Calculated properties

epsilon-gallium(II) telluride (P$\bar{6}$m2, no. 187), two-dimensional structure, 3L by PBE+rVV10L -> IP 4.70 eV [measured: GaTe (C2/m): ionisation energy = 4.95 eV]
antifluorite Mg2Sn (Fm-3m), (111) surface, 15.6 Å film by r2SCAN -> theoretical E$_{gap}$ 0.46 eV [measured: bulk Mg2Sn (Fm-3m): band gap = 0.2 eV]
PtTe (R-3m), Bi substituting for Te, 1 in 14 by LDA (remark: doubtful: it includes the strain energy of another functional's geometry) -> substitution energy 0.33 eV
AlAsGaN (P3m1, no. 156), (11$\bar{2}$0)-oriented surface, film thickness 3.6 Å by PBE+D3(BJ) (remark: doubtful: it includes the strain energy of another functional's geometry) -> surface energy per unit area 0.42 J/m^2
PtSe$_{4}$Zr (P$\bar{3}$m1, no. 164), platinum-site aluminum, 1 in every 4 substituted by PET-MAD-S 1.6 (machine-learned potential) (remark: doubtful: it includes the strain energy of another functional's geometry) -> substitution energy -0.58 eV
Al$_{12}$Nb (Im$\bar{3}$, no. 204), (001)-oriented surface, film thickness 11.4 Å by PBE -> theoretical E$_{gap}$ 0.00 eV
AsIMg$_{2}$ (R3m, no. 160), (11$\bar{2}$0)-oriented surface, film thickness 8.8 Å by LDA -> electron affinity (EA) 4.08 eV
BiNaSe$_{2}$ (Fd$\bar{3}$m, no. 227), (001)-oriented surface, film thickness 6.0 Å by HSE06@PBE -> IP 5.34 eV
GeSiO4 (C2/m) by PBEsol -> volume 9.6 A^3/atom
B2 AlIr (Pm$\bar{3}$m, no. 221), (110)-oriented surface, film thickness 16.9 Å by PBE -> E$_{vac}$ − E$_{F}$ 5.00 eV
zinc blende ZnS, neutral sulfur-site vacancy, Zn-rich case, periodic cell with 32 atoms by LDA -> E$_{f}$ 2.18 eV
rock-salt PbSe (Fm-3m), (001) surface, 9.2 Å film by PBE (remark: doubtful: it includes the strain energy of another functional's geometry) -> surface energy per unit area 0.27 J/m^2
In2GaAlS6 (R3) by PBE0@PBE -> theoretical E$_{gap}$ 2.46 eV
InSe (R3m), sheet, 3 layers by PET-OMAD-S+D3(BJ) (machine-learned potential) -> cleavage energy E$_{cl}$ 0.52 J/m^2
D03 trimanganese silicide, (110)-oriented surface, film thickness 8.0 Å by r2SCAN -> electronic DOS in a window of about ±0.2 eV centered on the Fermi energy 0.851 states/eV per atom, DOS spin polarization near E$_{F}$ -7.18 %, largest local magnetic moment (spin contribution) 3.216 Bohr magnetons
AlAs$_{2}$In$_{2}$P (Cm, no. 8), (010)-oriented surface, film thickness 4.2 Å by PBE0@PBE -> IP 6.16 eV